Simulation summary

With r2SCAN+rVV10, we obtain for triclinic C₉H₁₈Cl₂N₆OS in P1̄, triclinic a shortest H–O distance of 0.98 Å, a shortest H–N distance of 1.01 Å, a shortest C–H distance of 1.09 Å, a shortest C–N distance of 1.30 Å, a shortest C–C distance of 1.40 Å and a shortest C–S distance of 1.73 Å. With r2SCAN meta-GGA, we obtain for tetragonal ZrGa₂Ge in I4/mmm, tetragonal a shortest Ga–Ga distance of 2.73 Å and a shortest Zr–Ge distance of 2.73 Å. Calculations on Hf3Fe2Si3 in Cmcm with r2SCAN meta-GGA yield a shortest Fe–Si distance of 2.28 Å and a shortest Hf–Si distance of 2.70 Å. Calculations on cubic ScHfMn₄ in F4̄3m, cubic with r2SCAN meta-GGA yield a shortest Mn–Mn distance of 2.57 Å, a shortest Hf–Mn distance of 3.01 Å and a shortest Sc–Mn distance of 3.01 Å. Calculations on La4AuGe3 in Pmm2 with r2SCAN meta-GGA yield a shortest Ge–Ge distance of 2.79 Å, a shortest Au–Ge distance of 2.81 Å, a shortest La–Au distance of 3.16 Å and a shortest La–Ge distance of 3.17 Å. Calculations on orthorhombic ZnMn₃F₈ in C222, orthorhombic with r2SCAN+U yield a shortest Zn–F distance of 2.03 Å and a shortest Mn–F distance of 2.11 Å. With r2SCAN meta-GGA, we obtain for rhombohedral Ag₂Nb₄O₁₁ in R3c, rhombohedral a shortest Nb–O distance of 1.87 Å and a shortest Ag–O distance of 2.49 Å. Calculations on monoclinic C₈H₁₄CuN₄O₆ in P2₁, monoclinic with r2SCAN+rVV10 yield a shortest N–H distance of 1.01 Å, a shortest C–H distance of 1.09 Å, a shortest C–O distance of 1.23 Å and a shortest Cu–O distance of 1.94 Å. Calculations on orthorhombic MgAgAu in Imm2, orthorhombic with r2SCAN meta-GGA yield a shortest Mg–Au distance of 2.81 Å and a shortest Mg–Ag distance of 2.86 Å. With r2SCAN meta-GGA, we obtain for tetragonal KBaPaO₄ in I4mm, tetragonal a shortest Pa–O distance of 2.08 Å, a shortest Ba–O distance of 2.54 Å and a shortest K–O distance of 2.63 Å. Calculations on tetragonal SrEuNiO₂Br₂ in I4mm, tetragonal with r2SCAN+U yield a shortest Ni–O distance of 2.03 Å, a shortest Eu–O distance of 2.55 Å, a shortest Sr–O distance of 2.61 Å and a shortest Ni–Br distance of 2.89 Å. Calculations on monoclinic K₂NaSnF₈ in P2/m, monoclinic with r2SCAN meta-GGA yield a shortest F–F distance of 1.96 Å, a shortest Sn–F distance of 1.97 Å, a shortest Na–F distance of 2.28 Å and a shortest K–F distance of 2.58 Å. Calculations on tetragonal Ti₄MoIr₃ in I4/mmm, tetragonal with r2SCAN meta-GGA yield a shortest Ti–Ir distance of 2.68 Å and a shortest Ti–Mo distance of 2.68 Å. With r2SCAN meta-GGA, we obtain for FeRhPt2 in P4/mmm a shortest Fe–Pt distance of 2.68 Å and a shortest Rh–Rh distance of 2.71 Å. Calculations on LiIn2PaS6 in R3 with r2SCAN meta-GGA yield a shortest In–S distance of 2.56 Å, a shortest Li–S distance of 2.58 Å and a shortest Pa–S distance of 2.65 Å. With r2SCAN+U, we obtain for monoclinic copper(II) pyroarsenate in C2/m, monoclinic a shortest As–O distance of 1.66 Å and a shortest Cu–O distance of 1.93 Å. With r2SCAN meta-GGA, we obtain for YMnSe3 in Pnma a shortest Mn–Se distance of 2.52 Å and a shortest Y–Se distance of 2.97 Å. With r2SCAN meta-GGA, we obtain for Mn3Ga4 in C2/m a shortest Mn–Ga distance of 2.56 Å. Calculations on Rb3TlCr2Br9 in P-3m1 with r2SCAN+U+rVV10 yield a shortest Cr–Br distance of 2.52 Å, a shortest Tl–Br distance of 3.08 Å and a shortest Rb–Br distance of 3.65 Å. Calculations on NHS2O4F2 in P21 with r2SCAN+rVV10 yield a shortest N–H distance of 1.03 Å, a shortest S–O distance of 1.41 Å and a shortest S–F distance of 1.55 Å. With r2SCAN meta-GGA, we obtain for hexagonal CaAl₂ in P6₃/mmc, hexagonal a shortest Al–Al distance of 2.74 Å and a shortest Ca–Al distance of 3.07 Å. With r2SCAN meta-GGA, we obtain for tetragonal Ti₂FeNi in P4/mmm, tetragonal a shortest Ti–Fe distance of 2.57 Å and a shortest Ti–Ni distance of 2.60 Å. Calculations on CeYO2S in P3m1 with r2SCAN meta-GGA yield a shortest Y–O distance of 2.27 Å, a shortest Ce–O distance of 2.35 Å and a shortest Y–S distance of 2.91 Å. Calculations on Cs3AcNp2Te6 in C2/m with r2SCAN+rVV10 yield a shortest Np–Te distance of 3.19 Å, a shortest Ac–Te distance of 3.32 Å and a shortest Cs–Te distance of 3.75 Å. With r2SCAN meta-GGA, we obtain for rhombohedral CaBi₂TiO₆ in R3, rhombohedral a shortest Ti–O distance of 1.89 Å, a shortest Bi–O distance of 2.20 Å and a shortest Ca–O distance of 2.24 Å. Calculations on monoclinic Rh₅Pd₂Pt₅ in C2/m, monoclinic with r2SCAN meta-GGA yield a shortest Pd–Pt distance of 2.72 Å and a shortest Rh–Pt distance of 2.73 Å. With r2SCAN meta-GGA, we obtain for triclinic BaBeNpN₃ in P1̄, triclinic a shortest Be–N distance of 1.63 Å, a shortest Np–N distance of 2.05 Å and a shortest Ba–N distance of 2.79 Å. Calculations on cubic RhIrP in F4̄3m, cubic with r2SCAN meta-GGA yield a shortest Ir–P distance of 2.39 Å and a shortest Rh–P distance of 2.39 Å. With r2SCAN meta-GGA, we obtain for tetragonal Ru₂AlAs in P4/mmm, tetragonal a shortest Ru–Al distance of 2.60 Å and a shortest Ru–As distance of 2.60 Å. Calculations on monoclinic Y₂Te in C2/m, monoclinic with r2SCAN+rVV10 yield a shortest Y–Te distance of 3.11 Å and a shortest Y–Y distance of 3.14 Å. With r2SCAN meta-GGA, we obtain for NaHfO(AsO4) in C2/c a shortest As–O distance of 1.69 Å, a shortest Hf–O distance of 1.99 Å and a shortest Na–O distance of 2.24 Å. With r2SCAN+U, we obtain for tetragonal Rb₂MnV₂O₇ in P4₂/mnm, tetragonal a shortest V–O distance of 1.65 Å, a shortest Mn–O distance of 2.03 Å and a shortest Rb–O distance of 2.79 Å.